monoclinic HfTiGeSi₃ (C2, monoclinic) was studied in MACE-MPA-0 (machine-learned potential), where its volume per atom equals 16 A^3/atom.
Within PBE0@PBE, trigonal ordered Cd₀.₅Zn₀.₅S(112̄0) (P3m1, trigonal) (5.9 Å thick film) is found to have an electron affinity (EA) of 3.1 eV.
tetragonal HfNbCN(110) (P4/mmm, tetragonal) (6.7 Å thick film) was studied in PBE, where its average DOS within approximately ±0.2 eV of the Fermi level equals 0.442 states/eV per atom.
Within PBEsol, cubic S(001) (Pm3̄m, cubic) (15.2 Å thick film) (remark: doubtful: the cells may differ in a second way, such as a distortion that only some of them made, so their differences needn't come from the stated change) is found to have a mean nearest-neighbor separation of 2.403 Å, a slab thickness d between the centres of the outermost atoms of 12.55 Å and a shortest interatomic distance d_min of 2.339 Å.
The (001) surface of wilkmanite (Ni₃Se₄) (C2/m, monoclinic) (10.5 Å thick film) was studied in PBEsol, where its work function equals 5.2 eV.
Within PBEsol, the (001) surface of MgPb (Pmma) (16.0 Å film) is found to have a work function of 3.9 eV.
monoclinic HfSn₂S₄Se₂ (Cm, monoclinic) was studied in PET-OMAD-S+D3(BJ) (machine-learned potential), where its B_0 equals 43 GPa.
orthorhombic Ta₂NbGe₆ (C222, orthorhombic) was studied in PET-MAD-S 1.6 (machine-learned potential), where its Voigt–Reuss–Hill shear modulus equals 115.6 GPa, its Hill-averaged Young's modulus equals 271.9 GPa, its frequency of the highest optical mode at Γ in the computed cell equals 252.3 cm⁻¹, its energy relative to the composition-weighted average of TaGe₂ and NbGe₂ in their P6222 forms equals -0.583 meV per atom, its Poisson's ratio from the Hill-averaged bulk and shear moduli equals 0.176 and its v_L (polycrystal) equals 5.350 km s⁻¹.